Crystal & Case & Functional & Remark & Result \\
\hline
Si–Cl bond cleavage in Si(OH)3-Cl by HF in aqueous solution & 3 further explicit waters, etchant at 1 mol/L, direct path with no adduct & LC-ωPBE-D3(BJ)/SMD//B3LYP-D4 & this method missed its lab check; the change with temperature is unreliable & log10(k_Eyring/s⁻¹) per bond at 80 °C with 1 mol/L etchant 4.1 \\
clean m-HfO2(-111) & surface Hf atom (bonded to 6 O and H, and to Si of the adsorbate; 0.8 Å below the adsorbate-free surface's top heavy atom) beside reacted Si2H6 (split into SiH3 (on O) and SiH3 (on Hf)), coverage 0.76 per nm² & PBEsol ΔSCF on r2SCAN+rVV10 geometries & its lab check passed, but had no case like this; its calibration, in a metal, may not carry over; other products may be lower; less sure for a transition metal in a compound & Hf 4f7/2 binding energy (referenced to the vacuum level of the adsorbate-free surface, calibrated to one measured line) 21.07 eV \\